Computed values

r2SCAN gives monoclinic Co2Sc5 (C2/c) a formation energy of -0.13 eV atom⁻¹.